First-principles data

DFT (LDA) predicts that Na3CrF6 (space group P-31c) has a net magnetization of 0.30 μ_B/atom. DFT (r2SCAN) predicts that LuO₆Ti₂Y (space group P3̄m1) (on the lattice of YLuAl2O6) has a net magnetization of 0.04 μ_B/atom.